First-principles data

| compound | case | functional | remark | result |
|---|---|---|---|---|
| amorphous In-Ga oxide (In:Ga = 1:1) | O atom (bonded to 1 In and 2 Ga at 1.82 to 2.07 Å), defect-free, quenched sample 5 | r²SCAN with semicore states | such values missed their lab check; a learned potential made the glass | ¹⁷O C_Q 4.81 MHz |
| amorphous In-Zn-O with In:Zn = 1:2 | O atom (bonded to 1 In and 3 Zn at 1.90 to 2.20 Å), pristine, quenched model 5 | LAK on r²SCAN geometries | such values missed their lab check; a learned potential made the glass; the sign means little, as η is near 1 | ¹⁷O C_Q -1.73 MHz |
| In-Ga-Zn oxide (amorphous, 2:3:1 metal atomic ratio) | O atom (bonded to 1 In and 2 Ga; 2.75 Å from the defect) at an O vacancy (charge +2; the missing O was bonded to 2 In and 2 Ga; nearest metals Ga at 2.4 Å, In at 2.5 Å, Ga at 2.6 Å, In at 2.9 Å and In at 3.6 Å) | LAK on r²SCAN geometries | such values missed their lab check; a learned potential made the glass | ¹⁷O C_Q 3.68 MHz |
| amorphous In-Ga-Zn oxide (In:Ga:Zn = 2:1:3) | O atom (bonded to 2 In and 2 Zn at 1.89 to 2.26 Å), defect-free, quenched sample 3 | r²SCAN with semicore states | such values missed their lab check; a learned potential made the glass | ¹⁷O C_Q 1.06 MHz |
| amorphous Ga-Zn-O with Ga:Zn = 1:2 | O atom (bonded to 1 Ga and 2 Zn; 3.62 Å from the defect) at an O vacancy (charge +2; the missing O was bonded to 1 Ga and 2 Zn; nearest metals Zn at 2.1 Å, Zn at 2.1 Å, Ga at 2.5 Å, Zn at 2.9 Å and Zn at 3.3 Å) | HSE06 on r²SCAN geometries | such values missed their lab check; a learned potential made the glass; includes a lasting rearrangement of the glass | ¹⁷O C_Q 4.82 MHz |
| In-Ga-Zn oxide (amorphous, 5:1:6 metal atomic ratio) | O atom (bonded to 2 In and 2 Zn; 2.38 Å from the defect) at interstitial H (charge -1; as H on metal; nearest metals Zn at 1.6 Å, Zn at 1.9 Å, In at 2.0 Å, Zn at 2.2 Å and In at 3.4 Å) | LAK on r²SCAN geometries | such values missed their lab check; a learned potential made the glass; usually not the lowest form at this charge | ¹⁷O C_Q -2.63 MHz |
| In-Ga-Zn oxide (amorphous, 2:1:2 metal atomic ratio) | O atom (bonded to 3 In and 1 Zn; 2.91 Å from the defect) at interstitial H (charge +1; as a hydroxyl; nearest metals In at 2.6 Å, Zn at 2.7 Å, In at 2.7 Å, Ga at 2.7 Å and In at 3.0 Å) | LAK on r²SCAN geometries | such values missed their lab check; a learned potential made the glass | ¹⁷O C_Q 2.00 MHz |
| In-Ga-Zn oxide (amorphous, 1:3:6 metal atomic ratio) | O atom (bonded to 1 Ga and 3 Zn; 2.59 Å from the defect) at an O vacancy holding one H (charge -1; as H on metal; the missing O was bonded to 1 In, 1 Ga and 2 Zn; nearest metals Zn at 1.9 Å, Zn at 2.0 Å, Ga at 2.0 Å, In at 2.2 Å and Zn at 2.8 Å) | r2SCAN meta-GGA | such values missed their lab check; a learned potential made the glass; it may ionize in a larger cell; metals trap two of the electrons, and in HSE06 such forms are almost never as stable as charge +1 | ¹⁷O C_Q -1.88 MHz; η (EFG) 0.85 |
| In-Ga-Zn oxide (amorphous, 1:1:2 metal atomic ratio) | O atom (bonded to 1 In and 3 Zn; 3.02 Å from the defect) at an O vacancy holding one H (charge -1; as H on metal; the missing O was bonded to 1 In, 1 Ga and 2 Zn; nearest metals In at 2.0 Å, Zn at 2.0 Å, Zn at 2.1 Å, Ga at 2.2 Å and Zn at 3.4 Å) | r2SCAN meta-GGA | such values missed their lab check; a learned potential made the glass; metals trap two of the electrons, and in HSE06 such forms are almost never as stable as charge +1 | ¹⁷O C_Q 4.08 MHz; η (EFG) 0.12 |
| In-Ga-Zn oxide (amorphous, 3:2:1 metal atomic ratio) | O atom (bonded to 2 In and 1 Ga at 1.82 to 2.10 Å), pristine, quenched model 7 | LAK on r²SCAN geometries | such values missed their lab check; a learned potential made the glass | ¹⁷O C_Q 4.68 MHz |
| amorphous In-Zn-O with In:Zn = 1:1 | O atom (of a hydroxyl; neighbours Zn at 2.07 Å (which has 4 O), Zn at 2.07 Å (4 O), Zn at 2.07 Å (4 O); H at 0.987 Å; 0.99 Å from the defect) at interstitial H (charge +1; as a hydroxyl; nearest metals Zn at 2.3 Å, Zn at 2.3 Å, Zn at 2.6 Å, Zn at 2.9 Å and In at 3.0 Å) | r2SCAN meta-GGA | such values missed their lab check; a learned potential made the glass; the sign means little, as η is near 1 | ¹⁷O C_Q 5.16 MHz; η (EFG) 0.96 |
| amorphous Ga-Zn-O with Ga:Zn = 5:1 | O atom (bonded to 3 Ga; 3.20 Å from the defect) at an O vacancy (charge 0; the missing O was bonded to 2 Ga and 1 Zn; nearest metals Ga at 1.4 Å, Ga at 1.6 Å, Zn at 2.3 Å, Ga at 2.8 Å and Ga at 3.2 Å) | r2SCAN meta-GGA | such values missed their lab check; a learned potential made the glass | ¹⁷O C_Q 4.94 MHz; η (EFG) 0.39 |
| amorphous In-Ga-O with In:Ga = 1:2 | O atom (neighbours Ga at 1.83 Å (which has 4 O), In at 2.04 Å (5 O), In at 2.12 Å (5 O); 2.56 Å from the defect) at interstitial H (charge -1; as H on metal; nearest metals Ga at 1.7 Å, In at 1.9 Å, Ga at 3.1 Å, Ga at 3.2 Å and In at 3.2 Å) | LAK on r²SCAN geometries | such values missed their lab check; a learned potential made the glass; usually not the lowest form at this charge; includes a lasting rearrangement of the glass | ¹⁷O C_Q 5.11 MHz; η (EFG) 0.36 |
| non-crystalline InGaZnO4 formed by cooling at 3 kelvin per picosecond | O atom (bonded to 2 In and 1 Ga; 2.87 Å from the defect) at an O vacancy (charge +2; the missing O was bonded to 2 Ga and 2 Zn; nearest metals Ga at 2.1 Å, Zn at 2.2 Å, Zn at 2.3 Å, Ga at 2.4 Å and In at 3.4 Å) | r2SCAN meta-GGA | such values missed their lab check; a learned potential made the glass | ¹⁷O C_Q 4.38 MHz; η (EFG) 0.12 |
| non-crystalline In2O3 | O atom (bonded to 4 In; 3.96 Å from the defect) at an O vacancy (charge 0; the missing O was bonded to 4 In; nearest metals In at 1.7 Å, In at 2.0 Å, In at 2.3 Å, In at 2.7 Å and In at 3.4 Å) | HSE06 on r²SCAN geometries | such values missed their lab check; a learned potential made the glass | ¹⁷O C_Q -2.74 MHz |
| amorphous Ga-Zn-O with Ga:Zn = 1:5 | O atom (bonded to 1 Ga and 3 Zn; 3.80 Å from the defect) at an O vacancy (charge 0; the missing O was bonded to 1 Ga and 3 Zn; nearest metals Ga at 1.6 Å, Zn at 1.7 Å, Zn at 2.6 Å, Zn at 2.8 Å and Ga at 3.2 Å) | r2SCAN meta-GGA | such values missed their lab check; a learned potential made the glass | ¹⁷O C_Q -2.95 MHz; η (EFG) 0.73 |
| amorphous In-Ga-O with In:Ga = 3:1 | O atom (bonded to 2 In and 1 Ga; 2.75 Å from the defect) at interstitial H (charge +1; as a hydroxyl; nearest metals Ga at 2.2 Å, In at 2.6 Å, In at 3.0 Å, Ga at 3.1 Å and In at 3.2 Å) | r2SCAN meta-GGA | such values missed their lab check; a learned potential made the glass | ¹⁷O C_Q 5.06 MHz; η (EFG) 0.06 |
| In-Ga-Zn oxide (amorphous, 5:1:3 metal atomic ratio) | O atom (bonded to 2 In and 2 Zn; 3.98 Å from the defect) at an O vacancy with one H 2.5 Å away (charge -1; as H on metal; the missing O was bonded to 2 In, 1 Ga and 1 Zn; the metals nearest to the vacant site are In at 1.8 Å, In at 1.9 Å, In at 2.7 Å, In at 3.3 Å and Ga at 3.6 Å) | r2SCAN meta-GGA | such values missed their lab check; a learned potential made the glass; it may ionize in a larger cell; metals trap two of the electrons, and in HSE06 such forms are almost never as stable as charge +1 | ¹⁷O C_Q -1.91 MHz; η (EFG) 0.66 |
| amorphous In-Ga oxide (In:Ga = 1:5) | O atom (bonded to 1 In and 2 Ga; 3.19 Å from the defect) at an O vacancy (charge 0; the missing O was bonded to 3 Ga; nearest metals Ga at 1.5 Å, Ga at 1.7 Å, Ga at 1.9 Å, Ga at 3.6 Å and Ga at 3.6 Å) | r2SCAN meta-GGA | such values missed their lab check; a learned potential made the glass | ¹⁷O C_Q 5.27 MHz; η (EFG) 0.63 |
| In-Ga-Zn oxide (amorphous, 1:2:1 metal atomic ratio) | O atom (bonded to 1 In and 2 Ga; 3.49 Å from the defect) at an O vacancy (charge 0; the missing O was bonded to 1 In, 1 Ga and 1 Zn; nearest metals Ga at 1.7 Å, Zn at 1.7 Å, In at 2.9 Å, Ga at 3.1 Å and Ga at 3.2 Å) | r2SCAN meta-GGA | such values missed their lab check; a learned potential made the glass; includes a lasting rearrangement of the glass; the sign means little, as η is near 1 | ¹⁷O C_Q -3.97 MHz; η (EFG) 0.94 |
| amorphous Ga-Zn-O with Ga:Zn = 1:1 | O atom (bonded to 1 Ga and 3 Zn at 1.84 to 2.24 Å), pristine, quenched model 4 | LAK on r²SCAN geometries | such values missed their lab check; a learned potential made the glass; the sign means little, as η is near 1 | ¹⁷O C_Q 3.13 MHz |
| amorphous In-Zn-O with In:Zn = 2:1 | O atom (bonded to 2 In and 2 Zn; 2.97 Å from the defect) at an O vacancy holding two H (charge 0; as two H on metals; the missing O was bonded to 1 In and 2 Zn; nearest metals Zn at 2.0 Å, In at 2.1 Å, Zn at 2.3 Å, In at 3.4 Å and In at 3.4 Å) | HSE06 on r²SCAN geometries | such values missed their lab check; a learned potential made the glass | ¹⁷O C_Q 3.89 MHz |
| amorphous In-Ga-Zn oxide (In:Ga:Zn = 1:4:1) | O atom (bonded to 2 Ga and 1 Zn; 3.69 Å from the defect) at an O vacancy holding one H (charge -1; as H on metal; the missing O was bonded to 3 Ga; nearest metals Ga at 1.7 Å, Ga at 1.7 Å, Ga at 1.7 Å, Ga at 3.5 Å and Ga at 3.7 Å) | LAK on r²SCAN geometries | such values missed their lab check; a learned potential made the glass; metals trap two of the electrons, and in HSE06 such forms are almost never as stable as charge +1 | ¹⁷O C_Q 4.31 MHz |
| amorphous In-Zn-O with In:Zn = 5:1 | O atom (bonded to 4 In; 3.23 Å from the defect) at two interstitial H from a split H2 (charge 0; as one H on metal and a hydroxyl; the metals nearest to either H are In at 1.8 Å, Zn at 2.3 Å, In at 2.6 Å, In at 2.8 Å and In at 3.2 Å) | r2SCAN meta-GGA | such values missed their lab check; a learned potential made the glass | ¹⁷O C_Q 3.35 MHz; η (EFG) 0.64 |
| amorphous In-Ga oxide (In:Ga = 2:1) | O atom (bonded to 2 In and 1 Ga; 3.09 Å from the defect) at interstitial H (charge -1; as H on metal; nearest metals In at 1.8 Å, In at 2.3 Å, Ga at 2.5 Å, In at 3.2 Å and Ga at 3.5 Å) | HSE06 on r²SCAN geometries | such values missed their lab check; a learned potential made the glass; usually not the lowest form at this charge | ¹⁷O C_Q 5.10 MHz |
| In-Ga-Zn oxide (amorphous, 4:1:1 metal atomic ratio) | O atom (bonded to 3 In and 1 Ga; to 3 In without the defect; 3.83 Å from the defect) at interstitial H (charge -1; as a hydroxyl; nearest metals In at 2.5 Å, In at 2.7 Å, In at 2.8 Å, In at 3.2 Å and In at 3.3 Å) | LAK on r²SCAN geometries | such values missed their lab check; a learned potential made the glass; metals trap two of the electrons, and in HSE06 such forms are almost never as stable as charge +1; includes a lasting rearrangement of the glass | ¹⁷O C_Q 2.54 MHz |
| In-Ga-Zn oxide (amorphous, 1:1:4 metal atomic ratio) | O atom (bonded to 2 In and 2 Zn at 1.92 to 2.20 Å), pristine, quenched model 6 | r²SCAN with semicore states | such values missed their lab check; a learned potential made the glass | ¹⁷O C_Q 1.21 MHz |